First-principles data

α-cristobalite SiO2(101) with 4.9 Q3 silanols per nm², etch step (*NH)2(*O)SiF + HCl(g) → (*NH)(*O)SiClF···*NH2 (HCl adding across the Si-N back bond; NH in place of two of the site's O neighbours), 1.63 nm² surface cell by RPBE//r2SCAN+rVV10 (remark: r2SCAN+rVV10 missed its lab check on barriers; the saddle covers only part of the step) => activation barrier (from the adsorbed state) 0.73 eV, transition-state energy (relative to the separated reactants) 0.71 eV, reverse barrier 0.20 eV
stepped silicon (001)-(2×1) surface, rebonded SB edge structure, all other surface sites capped by Cl, reaction Cl* + H* → HCl(g) (recombinative desorption) at two neighbouring rebonded atoms at a step's foot (Ge-Cl and Ge-H), 4.73 nm² surface cell by HSE06-D3(BJ)//r2SCAN+rVV10 with a ωB97M-V cluster correction (remark: r2SCAN+rVV10 missed its lab check on barriers; a state with two lone dangling bonds may have a lower, spin-polarized form; the saddle may be that of another motion) => activation barrier 1.95 eV, reverse barrier (from the adsorbed products) 0.06 eV
(001)-(2×1) surface of Si, clean away from the reaction site, reaction SiH2Cl* → SiHCl* + H* (decomposition of an adsorbed fragment; the group's H moves to a surface Si atom that is three or more bonds from its site, and its Si atom bonds to a surface Si atom that is two bonds from its site) at the two atoms of one dimer (Si-SiH2Cl and Si-Cl), 2.36 nm² surface cell by RPBE//r2SCAN+rVV10 (remark: r2SCAN+rVV10 missed its lab check on barriers; a bare dimer is flat rather than buckled in some state; a spin crossing wasn't calculated) => activation barrier 1.16 eV, reverse barrier 1.38 eV
bare TiN(100), reaction C4H12NSi* + H2 → C4H13NSi + H* at a full inhibitor layer of bis(dimethylamino)dimethylsilane (bound by SiMe2(NMe2)2 → SiC4H12N* + C2H6N*; 1.1 per nm²), 1.78 nm² cell by optB88-vdW//r2SCAN+rVV10 (remark: r2SCAN+rVV10 missed its lab check on layers' densities and losses; its electronic state is in doubt; other bonds change too) => activation barrier (from the adsorbed state) 2.25 eV, transition-state energy (relative to the separated reactants) 2.23 eV, reaction energy (from the separated reactants to the adsorbed products) 0.82 eV, desorption energy of the gaseous product 1.23 eV
β-Si3N4(0001) bearing 6.0 NH2 groups and 6.0 NH groups per nm², reaction N-H* + SiMe3Cl → N-SiMe2Cl* + CH4 (first ligand exchange), 1.50 nm² surface cell by ωB97M-V//r2SCAN+rVV10 (remark: r2SCAN+rVV10 missed its lab check on barriers; a higher saddle may lie on the way) => activation barrier (from the adsorbed state) 2.37 eV, transition-state energy (relative to the separated reactants) 1.90 eV, reverse barrier (from the adsorbed products) 3.16 eV, overall barrier (largest rise from any state to a later one, desorption included) 2.37 eV
4H-SiC(000-1) with bilayer-height steps and H termination away from the reaction site, reaction C2H2(g) → C2H2* (addition to dangling bonds; one C atom bonds to the bare site) at a bare Si atom at a step's edge, neighbouring Si capped by H, 2.62 nm² simulation cell by RPBE//r2SCAN+rVV10 (remark: r2SCAN+rVV10 missed its lab check on barriers; a lower path may exist) => activation barrier (from the adsorbed state) 0.18 eV, transition-state energy (relative to the separated reactants) 0.22 eV, reverse barrier 0.79 eV, overall barrier (largest rise from any state to a later one) 0.22 eV
germanium (100) surface, 2×1 dimer reconstruction, with one hydrogen atom on each dimer atom, reaction Ge-H* + GeCl4 → Ge-Cl* + GeHCl3, 1.28 nm² supercell by rev-vdW-DF2//r2SCAN+rVV10 (remark: r2SCAN+rVV10 missed its lab check on barriers) => activation barrier (from the adsorbed state) 0.96 eV, transition-state energy (relative to the separated reactants) 0.65 eV
unpassivated Cu(100) surface, reaction SiMe3(NMe2) → SiMe3* + NMe2* (dissociative adsorption), 1.01 nm² surface cell by rev-vdW-DF2//r2SCAN+rVV10 (remark: r2SCAN+rVV10 missed its lab check on barriers; a lower path may exist) => activation barrier (from the adsorbed state) 1.74 eV, transition-state energy (relative to the separated reactants) 0.98 eV, reverse barrier 1.33 eV, overall barrier (largest rise from any state to a later one) 1.74 eV